Simulation summary

Calculations on intermetallic YMg3Pt2 in Pmc2_1 with r²SCAN yield a Fermi-level density of states of 0.45 per eV per atom.